Ni3Au [P6_3/mmc, #194], on the lattice of Ni3In | HSEsol | density of states within about 0.2 eV of the Fermi level: 0.310 states/eV per atom | spin polarisation near the Fermi level: -38.84 % | largest spin moment on one atom: 0.840 μB
Cu3AgZn [C2/c, #15] | DFT-PBEsol | density of states within about 0.2 eV of the Fermi level: 0.278 states/eV per atom | shear modulus (Hill average): 41.10 GPa | Young's modulus (Hill average): 112.6 GPa | Poisson's ratio (Hill average): 0.369 | longitudinal speed of sound in a polycrystal: 4.593 km/s | transverse speed of sound in a polycrystal: 2.090 km/s
RuCo4Al5 [Cmmm] | DFT-PBEsol | density of states within about 0.2 eV of the Fermi level: 0.300 states/eV per atom
NaHg [Pm-3m, #221] | DFT (LDA) | density of states within about 0.2 eV of the Fermi level: 0.412 states/eV per atom | mean Fermi velocity: 10.68 10⁵ m/s